{"compound": "Cd3MgO4", "space_group": "P3m1, no. 156", "method": "BLYP", "calculated min. direct gap [eV]": 0.278}
{"compound": "Mg3Cu2O5", "space_group": "Immm", "method": "MACE-MPA-0 (machine-learned potential)", "formation energy from the elements [eV/atom]": -1.9}